{"compound": "a free-standing (010) film of 6 cation layers cut from polar orthorhombic (Pca21) Hf0.5Zr0.5O2", "system": "polar axis c, Hf and Zr in alternate planes, 2×1 cell, bare, doped with 1 La for Hf and 1 interstitial H per 53 Å² cell, dopants in the outermost cation layer", "method": "r²SCAN+rVV10", "remark": "not checked against measurements; the k-mesh can miss a band edge", "ionisation potential of the dopant-side surface [eV]": 6.32, "ionization energy (IE) on the side opposite the dopants [eV]": 8.08, "electron affinity Eea of the film face nearer the dopant atoms [eV]": 2.30, "far-side electron affinity [eV]": 4.06, "calculated band gap (counting any surface states) [eV]": 4.02}
{"compound": "a free-standing (001) film of 6 cation layers cut from antipolar orthorhombic (Pbca) Hf0.5Zr0.5O2", "system": "indexed on a 10.0 × 5.2 × 5.1 Å cell, Hf and Zr in alternate planes, with 2 HF taken up on each face per 53 Å² cell", "method": "one-shot HSE06 on r²SCAN+rVV10 orbitals and geometries", "remark": "not checked against measurements; sensitive to the arrangement of H; the k-mesh can miss a band edge", "ionization energy averaged over both surfaces [eV]": 8.08, "EA (average of both surfaces) [eV]": 2.17, "calculated band gap (counting any surface states) [eV]": 5.91}
{"compound": "a free-standing (111) film of 6 cation layers cut from cubic (fluorite, Fm-3m) CeO2", "system": "1×2 cell, bare, doped with 2 Y for Ce and 1 O vacancy per 102 Å² cell, dopants in the outermost cation layer", "method": "one-shot HSE06 on r²SCAN+rVV10 orbitals and geometries", "remark": "not checked against measurements; the k-mesh can miss a band edge", "ionisation potential of the dopant-side surface [eV]": 6.80, "ionization energy (IE) on the side opposite the dopants [eV]": 7.11}
{"compound": "freestanding (-111)-oriented monoclinic ZrO2 (P21/c) thin film with a thickness of 6 cation layers", "system": "with 2 H2O taken up on each face, doped with 1 La for Zr and 1 interstitial H per 44 Å² cell, dopants in the middle layers", "method": "one-shot HSE06 on r²SCAN+rVV10 orbitals and geometries", "remark": "not checked against measurements; sensitive to the arrangement of H; the k-mesh can miss a band edge", "ionisation potential referenced to the higher of the two faces' vacuum levels [eV]": 7.40, "depth of the valence band maximum below the lower of the two surface vacuum levels [eV]": 7.04, "electron affinity (E_vac − EC), higher-E_vac face [eV]": 2.27, "electron affinity χ at the face with the lower vacuum level [eV]": 1.91, "calculated band gap (counting any surface states) [eV]": 5.13}
{"compound": "freestanding (001)-oriented monoclinic HfO2 (P21/c) thin film with a thickness of 6 cation layers", "system": "2 Nd_Hf and 1 V_O in a bare 2×1 cell of 53 Å², dopants in the first subsurface cation layer", "method": "r²SCAN+rVV10", "remark": "not checked against measurements; the k-mesh can miss a band edge; 4f levels left out", "ionisation potential of the dopant-side surface [eV]": 6.38, "ionization energy (IE) on the side opposite the dopants [eV]": 7.41, "electron affinity Eea of the film face nearer the dopant atoms [eV]": 2.70, "far-side electron affinity [eV]": 3.72, "calculated band gap (counting any surface states) [eV]": 3.68}
{"compound": "free-standing (100) nanosheet of β-Ga2O3 (C2/m) containing 6 layers of cations", "system": "indexed on a 12.2 × 3.0 × 5.8 Å cell, 2×1 cell, bare, 2 Mg for Ga and 1 O vacancy per 35 Å² cell, dopants in the outermost cation layer", "method": "r²SCAN+rVV10", "remark": "not checked against measurements; the k-mesh can miss a band edge", "ionisation potential of the dopant-side surface [eV]": 6.79, "ionization energy (IE) on the side opposite the dopants [eV]": 7.03, "electron affinity Eea of the film face nearer the dopant atoms [eV]": 4.12, "far-side electron affinity [eV]": 4.36, "calculated band gap (counting any surface states) [eV]": 2.67}
{"compound": "T-phase (P42/nmc) ZrO2 (101) film with 6 layers of metal ions and vacuum on both sides", "system": "hkl for a 3.6 × 3.6 × 5.2 Å cell, adsorbate-free, 2 Zr → Lu substitution + 1 O vacancy per 45 Å² cell, Lu in cation layer 1 from the surface", "method": "one-shot HSE06 on r²SCAN+rVV10 orbitals and geometries", "remark": "not checked against measurements; the k-mesh can miss a band edge; 4f levels left out", "ionisation potential of the dopant-side surface [eV]": 7.39, "ionization energy (IE) on the side opposite the dopants [eV]": 7.69, "electron affinity Eea of the film face nearer the dopant atoms [eV]": 2.08, "far-side electron affinity [eV]": 2.38, "calculated band gap (counting any surface states) [eV]": 5.31}
{"compound": "substrate-free ZrO2 film with a thickness of 6 cation layers, cut parallel to the (001) plane of the polar Pca21 crystal", "system": "polarization along c, 1×2 surface cell, positive and negative polar surfaces bearing 2 OH⁻ and 2 H⁺ respectively, Sc-doped (2 on Zr sites, with 1 O vacancy, per 53 Å² cell), dopants in the surface cation layer on the negative side", "method": "r²SCAN+rVV10", "remark": "not checked against measurements; sensitive to the arrangement of H; the k-mesh can miss a band edge", "ionization energy I at the face with positive polarization charge [eV]": 6.53, "VBM depth below the vacuum level of the negative polar face [eV]": 5.57, "electron affinity (positive polarization face) [eV]": 2.66, "electron affinity of the negative polar surface [eV]": 1.70, "calculated band gap (counting any surface states) [eV]": 3.87}
{"compound": "a free-standing (101) film of 6 cation layers cut from anatase (I41/amd) TiO2", "system": "2×1 cell, bare, doped with 2 Ga for Ti and 1 O vacancy per 39 Å² cell, dopants in the middle layers", "method": "r²SCAN+rVV10", "remark": "not checked against measurements; the k-mesh can miss a band edge", "ionisation potential referenced to the higher of the two faces' vacuum levels [eV]": 7.74, "depth of the valence band maximum below the lower of the two surface vacuum levels [eV]": 7.68, "electron affinity (E_vac − EC), higher-E_vac face [eV]": 4.91, "electron affinity χ at the face with the lower vacuum level [eV]": 4.84, "calculated band gap (counting any surface states) [eV]": 2.84}
{"compound": "a free-standing (011) film of 8 cation layers cut from non-polar orthorhombic (Pbcn) HfO2", "system": "indexed on a 4.9 × 5.7 × 5.2 Å cell, with 3 H2O taken up on each face per 38 Å² cell", "method": "r²SCAN+rVV10", "remark": "the same calculation in HSE06 missed its lab check; sensitive to the arrangement of H; the k-mesh can miss a band edge", "ionisation energy from the bulk band edge (mean of both faces) [eV]": 6.71}
{"compound": "freestanding (111)-oriented monoclinic HfO2 (P21/c) thin film with a thickness of 6 cation layers", "system": "bare, defects per 49 Å²: 2 La on Hf and 1 V_O, dopant position: cation layer 1 (surface)", "method": "r²SCAN+rVV10", "remark": "not checked against measurements; the k-mesh can miss a band edge", "ionisation potential of the dopant-side surface [eV]": 6.37, "ionization energy (IE) on the side opposite the dopants [eV]": 7.00, "electron affinity Eea of the film face nearer the dopant atoms [eV]": 2.02, "far-side electron affinity [eV]": 2.64, "calculated band gap (counting any surface states) [eV]": 4.36}
{"compound": "a free-standing (100) film of 6 cation layers cut from β (C2/m) Ga2O3", "system": "indexed on a 12.2 × 3.0 × 5.8 Å cell, 2×1 cell, bare, doped with 1 Sc for Ga per 35 Å² cell, dopants in the second cation layer", "method": "r²SCAN+rVV10", "remark": "not checked against measurements; the k-mesh can miss a band edge", "ionisation potential of the dopant-side surface [eV]": 7.18, "ionization energy (IE) on the side opposite the dopants [eV]": 7.35, "electron affinity Eea of the film face nearer the dopant atoms [eV]": 4.26, "far-side electron affinity [eV]": 4.43, "calculated band gap (counting any surface states) [eV]": 2.92}
{"compound": "freestanding (001)-oriented monoclinic ZrO2 (P21/c) thin film with a thickness of 6 cation layers", "system": "(2×1) slab cell, clean, 2 N-for-O substitution and 1 V_O per 54 Å² surface unit cell, dopants in the subsurface cation layer (second from the surface)", "method": "one-shot HSE06 on r²SCAN+rVV10 orbitals and geometries", "remark": "not checked against measurements; includes a move of the O vacancy to the surface; the k-mesh can miss a band edge", "ionisation potential of the dopant-side surface [eV]": 7.07, "ionization energy (IE) on the side opposite the dopants [eV]": 8.32, "electron affinity Eea of the film face nearer the dopant atoms [eV]": 2.34, "far-side electron affinity [eV]": 3.59, "calculated band gap (counting any surface states) [eV]": 4.73}
{"compound": "substrate-free HfO2 film with a thickness of 6 cation layers, cut parallel to the (100) plane of the polar Pca21 crystal", "system": "Ca-doped in the second cation plane, 1 Hf replaced and 1 O removed per 1×2 cell of 51 Å², no adsorbates, polar axis c", "method": "one-shot HSE06 on r²SCAN+rVV10 orbitals and geometries", "remark": "not checked against measurements; includes a move of the O vacancy to the surface; the k-mesh can miss a band edge", "ionisation potential of the dopant-side surface [eV]": 8.29, "ionization energy (IE) on the side opposite the dopants [eV]": 8.45, "electron affinity Eea of the film face nearer the dopant atoms [eV]": 2.73, "far-side electron affinity [eV]": 2.89, "calculated band gap (counting any surface states) [eV]": 5.56}
{"compound": "unsupported (001) nanosheet of 10 cation layers taken from the Pbcn polymorph of GeO2 (isostructural with α-PbO2)", "system": "indices based on a 4.3 × 5.3 × 4.8 Å unit cell, bare surfaces", "method": "one-shot HSE06 on r²SCAN+rVV10 orbitals and geometries", "remark": "not checked against measurements; the k-mesh can miss a band edge", "ionization energy averaged over both surfaces [eV]": 9.94, "EA (average of both surfaces) [eV]": 5.81}
{"compound": "free-standing rock-salt (Fm-3m) MgO(100) slab with 7 cation layers", "system": "unterminated 3×3 slab cell, 79 Å², 1 Zn replacing Mg, dopants in the middle of the slab", "method": "one-shot HSE06 on r²SCAN+rVV10 orbitals and geometries", "remark": "not checked against measurements; the k-mesh can miss a band edge", "ionization energy averaged over both surfaces [eV]": 6.26, "EA (average of both surfaces) [eV]": 1.16, "calculated band gap (counting any surface states) [eV]": 5.10}
{"compound": "substrate-free ZrO2 film with a thickness of 6 cation layers, cut parallel to the (100) plane of the polar Pca21 crystal", "system": "polarization ∥ c, clean 1 × 2 supercell (51 Å²), 1 Ce in place of Zr, middle layers", "method": "one-shot HSE06 on r²SCAN+rVV10 orbitals and geometries", "remark": "not checked against measurements; the doped film is only metastable; the k-mesh can miss a band edge", "ionisation potential referenced to the higher of the two faces' vacuum levels [eV]": 8.34, "depth of the valence band maximum below the lower of the two surface vacuum levels [eV]": 8.28, "electron affinity (E_vac − EC), higher-E_vac face [eV]": 3.63, "electron affinity χ at the face with the lower vacuum level [eV]": 3.57, "calculated band gap (counting any surface states) [eV]": 4.72}
{"compound": "T-phase (P42/nmc) Hf0.5Zr0.5O2 (101) film with 6 layers of metal ions and vacuum on both sides", "system": "indices on the 3.6×3.6×5.2 Å cell, Hf/Zr in alternate planes, no passivation, 2 Lu_Hf and 1 V_O per 45 Å² supercell, dopants directly beneath the surface cation layer", "method": "r²SCAN+rVV10", "remark": "not checked against measurements; the k-mesh can miss a band edge; 4f levels left out", "ionisation potential of the dopant-side surface [eV]": 6.11, "ionization energy (IE) on the side opposite the dopants [eV]": 7.15, "electron affinity Eea of the film face nearer the dopant atoms [eV]": 1.91, "far-side electron affinity [eV]": 2.95, "calculated band gap (counting any surface states) [eV]": 4.20}
{"compound": "unsupported (0001) film of hexagonal (P-3m1) La2O3, 6 cation layers thick", "system": "indices on the 3.9×3.9×6.1 Å cell, (2×2) cell, no passivation, 1 substitutional Lu on La per 53 Å² supercell, dopants at mid-slab", "method": "r²SCAN+rVV10", "remark": "not checked against measurements; the k-mesh can miss a band edge; 4f levels left out", "ionisation potential referenced to the higher of the two faces' vacuum levels [eV]": 5.72, "depth of the valence band maximum below the lower of the two surface vacuum levels [eV]": 5.49, "electron affinity (E_vac − EC), higher-E_vac face [eV]": 1.55, "electron affinity χ at the face with the lower vacuum level [eV]": 1.31, "calculated band gap (counting any surface states) [eV]": 4.18}
{"compound": "freestanding (-111)-oriented monoclinic ZrO2 (P21/c) thin film with a thickness of 6 cation layers", "system": "bare, doped with 1 Ta for Zr and 1 N for O per 44 Å² cell, dopants in the middle layers", "method": "one-shot HSE06 on r²SCAN+rVV10 orbitals and geometries", "remark": "not checked against measurements; the k-mesh can miss a band edge", "ionisation potential referenced to the higher of the two faces' vacuum levels [eV]": 7.45, "depth of the valence band maximum below the lower of the two surface vacuum levels [eV]": 7.33, "electron affinity (E_vac − EC), higher-E_vac face [eV]": 2.67, "electron affinity χ at the face with the lower vacuum level [eV]": 2.54, "calculated band gap (counting any surface states) [eV]": 4.79}
{"compound": "slab model of the antipolar orthorhombic Pbca ZrO2 (001) surface (free-standing, 6 cation layers)", "system": "clean film indexed on a 10.1 × 5.3 × 5.1 Å cell, 1 Si_Zr per 53 Å² surface supercell, dopants in the outer cation layer", "method": "r²SCAN+rVV10", "remark": "not checked against measurements; the k-mesh can miss a band edge", "ionisation potential of the dopant-side surface [eV]": 7.26, "ionization energy (IE) on the side opposite the dopants [eV]": 6.97, "electron affinity Eea of the film face nearer the dopant atoms [eV]": 3.39, "far-side electron affinity [eV]": 3.10, "calculated band gap (counting any surface states) [eV]": 3.87}
{"compound": "free-standing rutile (P42/mnm) TiO2(110) slab with 6 cation layers", "system": "p(2×1), clean surfaces, 2 substitutional Nd at Ti sites with 1 O vacancy per 38 Å² cell, dopants in the middle of the film", "method": "one-shot HSE06 on r²SCAN+rVV10 orbitals and geometries", "remark": "not checked against measurements; the k-mesh can miss a band edge; 4f levels left out", "ionisation potential referenced to the higher of the two faces' vacuum levels [eV]": 8.57, "depth of the valence band maximum below the lower of the two surface vacuum levels [eV]": 8.12}